Computed values

crystal & space group & functional & calculated energy gap [eV] \\
\hline
Cs₂RbSiF₇ & Cmmm & DFT (r2SCAN) & 6.60 \\
weberite-type Ag₂MgFeF₇ & - & hybrid DFT (HSE06) & 3.51 \\